{"formula": "gas-phase dissociative ionization e⁻ + MoCp(NH2) → Mo(NH2) + Cp⁺ + 2 e⁻", "xc": "B2GP-PLYP-D3(BJ)//ωB97X-D3(BJ)", "remark": "not checked against measurements; a structure keeps a stray imaginary mode", "thermochemical threshold Eth(0 K) [eV]": 12.32}
{"formula": "a free-standing (100) film of 5 cation layers cut from antipolar orthorhombic (Pbca) Hf0.5Zr0.5O2", "case": "indexed on a 10.0 × 5.2 × 5.1 Å cell, Hf and Zr in alternate planes, bare", "xc": "HSE06 on r2SCAN+rVV10 geometries", "remark": "not checked against measurements", "E_surf (mean of both faces) [J/m²]": 1.9, "E_rel (reference: bulk monoclinic P21/c) [meV per cation]": 691.1, "parent bulk phase energy with the monoclinic (P21/c) bulk set to zero [meV per cation]": 55.4, "absolute vacuum-level difference between the two surfaces [eV]": 0.29}
{"formula": "reaction MoO2(acac)2(g) + 11 H2O2(g) → Mo(s) + 10 CO(g) + 18 H2O(g)", "case": "acac: acetylacetonate", "xc": "optB88-vdW//rev-vdW-DF2", "remark": "this method missed its lab check, putting depositions too far uphill", "electronic contribution to the reaction energy [eV]": -20.66, "ΔG_rxn (200 °C, each gas at 1 bar) [eV]": -33.13, "ΔG_rxn (300 °C, each gas at 1 bar) [eV]": -35.52, "ΔG_rxn (400 °C, each gas at 1 bar) [eV]": -37.86}
{"formula": "reduced-density amorphous InGaZnO4 (ρ = 4.75 g cm⁻³)", "case": "O atom (neighbours Ga at 1.87 Å (which has 4 O), Ga at 1.88 Å (4 O), Zn at 1.91 Å (4 O)), quenched sample no. 5, free of defects", "xc": "HSE06 ΔSCF on r2SCAN geometries", "remark": "not checked against measurements; a learned potential made the glass", "O 1s core-level binding energy shift relative to the O average in the defect-free film [eV]": 0.85}
{"formula": "one Li atom on free-standing monolayer 1H-WSe2 with one W vacancy", "xc": "rev-vdW-DF2 on r2SCAN+rVV10 geometries", "remark": "not checked against measurements; leaving the opening costs more", "through-plane migration barrier across the sheet from the deepest site [eV]": 0.94}
{"formula": "GaN in the B4 (wurtzite) structure", "case": "(0001) thin film under +2% biaxial strain", "xc": "DFT (PBEsol)", "remark": "not checked against measurements", "lattice parameter a [Å]": 3.246, "c-axis lattice parameter [Å]": 5.136}
{"formula": "gas-phase NH3⁺ formation via e⁻ + W(CO)5(NH3) → W(CO)5 + NH3⁺ + 2e⁻", "xc": "B2GP-PLYP-D3(BJ)//ωB97X-D3(BJ)", "remark": "not checked against measurements", "thermochemical threshold Eth(0 K) [eV]": 11.56}
{"formula": "I2 intrinsic stacking fault on (0001) in a random hcp Ru0.917Ta0.083 alloy", "case": "segregation not included", "xc": "DFT (r2SCAN)", "remark": "this method missed its lab check", "stacking fault energy (SFE) [mJ/m²]": 519}
{"formula": "the reaction tmm* → CH2C(CH)CH2* + H* on Al-terminated θ-CuAl2(001)", "case": "tmm: trimethylenemethane", "xc": "rev-vdW-DF2", "remark": "this method missed its lab check; the surface itself rearranges", "activation energy from the adsorbed reactant [eV]": 1.88}
{"formula": "gas-phase dissociative ionization e⁻ + Te(iPr)Cl → TeCl⁺ + iPr + 2 e⁻", "xc": "r2SCAN-D4//ωB97X-D3(BJ)", "remark": "not checked against measurements", "thermochemical threshold Eth(0 K) [eV]": 10.66}
{"formula": "amorphous gallium zinc oxide with an atomic Ga:Zn ratio of 2:1", "case": "O atom (bonded to 2 Ga and 1 Zn; 3.57 Å from the defect) at interstitial H (charge -1; as a hydroxyl; nearest metals Ga at 2.5 Å, Ga at 2.5 Å, Zn at 2.6 Å, Zn at 2.7 Å and Ga at 3.1 Å)", "xc": "DFT (r2SCAN)", "remark": "not checked against measurements; a learned potential made the glass; metals trap two of the electrons, and in HSE06 such forms are almost never as stable as charge +1; includes a lasting rearrangement of the glass; without the cell's charged background, about 0.2 eV higher per unit of positive charge; with the core hole its sign may differ", "initial-state ΔBE(O 1s) vs. the O mean in the defect-free film [eV]": -0.01, "initial-state O 1s core-level binding energy shift relative to the same atom in the defect-free structure [eV]": 0.03}
{"formula": "amorphous HfO2 surface bearing 6.7 OH groups per nm²", "case": "reaction O-H* + HfCpCl3 → O-Hf(C5H5)Cl2* + HCl (HfCpCl3 = trichloro(cyclopentadienyl)hafnium) at a full inhibitor layer of bis(dimethylamino)dimethylsilane (bound by SiMe2(NMe2)2 + H* → SiC4H12N* + C2H7N; 1.7 per nm²), less one molecule per cell,, surface cell area 1.19 nm²", "xc": "optB88-vdW//r2SCAN+rVV10", "remark": "not checked against measurements; one patch of a glass that a learned potential made", "adsorbed-product state energy with respect to the isolated reactants [eV]": -1.00}
{"formula": "gas-phase bond fission of SiH3Cl yielding SiH3 + Cl", "xc": "PBE0-D3(BJ)//ωB97X-D3(BJ)", "remark": "not checked against measurements", "BDE(0 K) [eV]": 4.54}
{"formula": "amorphous In-Ga oxide (In:Ga = 3:1)", "case": "O atom (neighbours Ga at 1.80 Å (which has 4 O), In at 2.16 Å (6 O), In at 2.18 Å (5 O); 2.98 Å from the defect) at an O vacancy (charge +2; the missing O was bonded to 2 In and 1 Ga; nearest metals In at 2.5 Å, In at 2.6 Å, Ga at 2.9 Å, Ga at 3.1 Å and In at 3.5 Å), 1 eV broadening, energy scale calibrated to ZnO's measured peak", "xc": "r2SCAN with half a core hole", "remark": "such values missed their lab check; a learned potential made the glass", "X-ray absorption onset E_onset at the O K edge (0.25 Mb criterion) [eV]": 531.34, "centroid energy of the O K-edge absorption spectrum between 528 and 548 eV [eV]": 538.64, "O K-edge XANES peak energy (peak 1 of 4) [eV]": 533.4, "E_peak (O K-edge XAS, 2nd of 4 peaks) [eV]": 536.2, "O K-edge absorption peak energy (3rd of 4 peaks) [eV]": 538.2, "O K-edge XAS peak position (4th of 4 peaks) [eV]": 540.3}
{"formula": "single Cu atom on a freestanding hexagonal-phase SiO2 bilayer, pristine", "xc": "HSE06+rVV10 on r2SCAN+rVV10 geometries", "remark": "the same calculation in r2SCAN+rVV10 missed its lab check", "E_ads at the most favorable site, referenced to the isolated atom, positive for binding [eV]": 0.21, "transition-state energy relative to the isolated atom, for passage through the sheet [eV]": 0.17}
{"formula": "model SiOCH: methylated a-SiO2, 2.8 Si-CH3 nm⁻², 1.4 OH nm⁻²", "case": "tricarbonyl(trimethylenemethane)ruthenium adsorbed on a full inhibitor layer of butyltrihydroxysilane (bound by Si(nBu)(OH)3 → SiC4H11O3* + H*; 2.8 per nm²), surface cell area 1.45 nm²", "xc": "transition-state theory on r2SCAN+rVV10", "remark": "not checked against measurements; one patch of a glass that a learned potential made; the slab may have a lower form; with estimated vibrations", "activation energy of non-dissociative desorption at 250 °C (Arrhenius) [eV]": 0.50, "log10 of the attempt frequency for molecular desorption in s⁻¹ at 250 °C": 17.6, "log10(k_des/s⁻¹) for molecular desorption at 150 °C": 11.5, "log10(k_des/s⁻¹) for molecular desorption at 250 °C": 12.7}